PbO₂ in Pnma, orthorhombic | DFT-LDA (remark: doubtful: the average over energy may be far from the value at the Fermi level itself, and can even change the other way) | average DOS within approximately ±0.4 eV of the Fermi level 0.529 states/eV per atom
Ti₃Ge in Pm3̄n, cubic, neutral Ti monovacancy, simulation box of 32 atoms | HISS | average DOS within approximately ±0.4 eV of the Fermi level 0.836 states/eV per atom
RuPtNiAl₃ in P4mm, tetragonal, neutral Pt monovacancy, simulation box of 24 atoms | HSE | average DOS within approximately ±0.4 eV of the Fermi level 0.271 states/eV per atom
D88 Ti₅Si₃ | TM | average DOS within approximately ±0.4 eV of the Fermi level 0.691 states/eV per atom
YCo₃Cu₂ in P6/mmm, hexagonal, Al substitutional on Co, sublattice concentration 1/18 | GGA-PBEsol | average DOS within approximately ±0.4 eV of the Fermi level 0.891 states/eV per atom | spin polarisation near the Fermi level -47.55 % | total spin moment ms of the cell 19.36 Bohr magnetons | highest spin magnetic moment among all atomic sites 1.356 Bohr magnetons
Ni₂AuZn in P4/mmm, tetragonal | GGA-PBEsol | average DOS within approximately ±0.4 eV of the Fermi level 1.014 states/eV per atom | spin polarisation near the Fermi level -26.85 % | isotropic shear modulus μ (Hill approximation) 65.60 GPa | Hill-averaged Young's modulus 176.1 GPa | elastic stiffness coefficient c11 241.2 GPa | elastic stiffness coefficient c12 145.6 GPa
YPt₂Ge in P6₃/mmc, hexagonal, Ni substitutional on Pt, sublattice concentration 1/16 | r²SCAN | average DOS within approximately ±0.4 eV of the Fermi level 0.379 states/eV per atom
Sc₆PtTe₂ in P31m, trigonal, neutral Pt-on-Te antisite, simulation box of 27 atoms | HSE | average DOS within approximately ±0.4 eV of the Fermi level 0.828 states/eV per atom
Pt₈GaCu₇ in P2/m, monoclinic, large pair separation | HSE | average DOS within approximately ±0.4 eV of the Fermi level 0.335 states/eV per atom
Au₅Ag₂In₆Sb₂ in P1, triclinic, Sn substitutional on In (site 4 of 6), sublattice concentration 1/12 | GGA-PBEsol | average DOS within approximately ±0.4 eV of the Fermi level 0.322 states/eV per atom
AgCu₂Ga₂ in P4/mbm, tetragonal, Zn substitutional on Cu, sublattice concentration 1/12 | GGA-PBEsol | average DOS within approximately ±0.4 eV of the Fermi level 0.224 states/eV per atom
SnPt₃S₅Te₃ in P1, triclinic, Se substitutional on Te (site 3 of 3), sublattice concentration 1/6 | HSE06+D3(BJ) | average DOS within approximately ±0.4 eV of the Fermi level 0.077 states/eV per atom
Ba2CuO3 in Immm | HSEsol | average DOS within approximately ±0.4 eV of the Fermi level 0.086 states/eV per atom
TaMoS3Se in R3m, Te substituting for Se, 1 in 4 | DFT-LDA | average DOS within approximately ±0.4 eV of the Fermi level 0.389 states/eV per atom
CaMg6Cu6 in P6/mmm | DFT-LDA | average DOS within approximately ±0.4 eV of the Fermi level 0.409 states/eV per atom
MnFe₆Pt₂Ni in P4mm, tetragonal, Co substitutional on Fe (next to 8 Fe and 4 Ni), with 16.7% cobalt | DFT-LDA | average DOS within approximately ±0.4 eV of the Fermi level 1.252 states/eV per atom | spin polarisation near the Fermi level -21.97 % | total spin moment ms of the cell 14.3 Bohr magnetons | highest spin magnetic moment among all atomic sites 2.685 Bohr magnetons
Sr₂Cu₄SnGe₃ in P4̄m2, tetragonal, neutral Cu monovacancy (site 2 of 3), simulation box of 30 atoms | HSE | average DOS within approximately ±0.4 eV of the Fermi level 0.374 states/eV per atom
Sc₂GeS in R3̄m, rhombohedral, As substitutional on S, sublattice concentration 1/7 | DFT-LDA | average DOS within approximately ±0.4 eV of the Fermi level 0.352 states/eV per atom
Mg₅Ag₅Zn₂ in C2/m, monoclinic | r²SCAN+rVV10 | average DOS within approximately ±0.4 eV of the Fermi level 0.277 states/eV per atom
Pt9ZnIn2 in P4/mmm, Ga substituting for In, 1 in 4 | r²SCAN+SOC | average DOS within approximately ±0.4 eV of the Fermi level 0.693 states/eV per atom
Ti₅Ru₈Al₃ in P2/m, monoclinic, neutral Ti monovacancy (next to 1 Al, 8 Ru and 5 Ti), simulation box of 32 atoms | GGA-PBEsol | average DOS within approximately ±0.4 eV of the Fermi level 0.664 states/eV per atom
ZrTiPd₂Cu₂In₂ in P4̄m2, tetragonal | HSE | average DOS within approximately ±0.4 eV of the Fermi level 0.340 states/eV per atom
Mn₃Si in Fm3̄m, cubic, Ir substitutional on Mn (next to 8 Mn), with 16.7% iridium | WC | average DOS within approximately ±0.4 eV of the Fermi level 0.802 states/eV per atom | spin polarisation near the Fermi level -2.75 % | total spin moment ms of the cell 7.535 Bohr magnetons | highest spin magnetic moment among all atomic sites 1.821 Bohr magnetons
Ca2Cu4Si3P in P4mm, neutral Si-on-P antisite, 40-atom cell | GGA-PBEsol | average DOS within approximately ±0.4 eV of the Fermi level 0.279 states/eV per atom
Nb₃MoCo₈ in P3m1, trigonal, neutral N in an interstitial position, simulation box of 36 atoms | SOGGA | average DOS within approximately ±0.4 eV of the Fermi level 1.474 states/eV per atom | spin polarisation near the Fermi level -12.58 % | total spin moment ms of the cell 16.57 Bohr magnetons | highest spin magnetic moment among all atomic sites 1.137 Bohr magnetons
Hf₂Ti₂Cr₃N₇ in R3m, rhombohedral | AM05 | average DOS within approximately ±0.4 eV of the Fermi level 0.344 states/eV per atom | spin polarisation near the Fermi level -14.50 % | highest spin magnetic moment among all atomic sites 2.166 Bohr magnetons
Sn3C5 in P-43m | PBEsol+SOC | average DOS within approximately ±0.4 eV of the Fermi level 0.223 states/eV per atom
MoRh₂Al in P4/mmm, tetragonal | r²SCAN | average DOS within approximately ±0.4 eV of the Fermi level 0.417 states/eV per atom
Ti2MnIr2CuGa2 in P-4m2, neutral Ir-on-Cu antisite, 32-atom cell | GGA-PBEsol | average DOS within approximately ±0.4 eV of the Fermi level 0.385 states/eV per atom
ZrCoNiSn in F4̄3m, cubic, Ir substitutional on Co, sublattice concentration 1/8 | HISS | average DOS within approximately ±0.4 eV of the Fermi level 0.592 states/eV per atom
Ru₃Ir₂Cu₂Al₃ in P1̄, triclinic, neutral Ru-on-Ir antisite, simulation box of 30 atoms | BEEF-vdW | average DOS within approximately ±0.4 eV of the Fermi level 0.934 states/eV per atom
V in Im-3m, Co substituting for V, 1 in 32 | GGA-PBEsol | average DOS within approximately ±0.4 eV of the Fermi level 1.513 states/eV per atom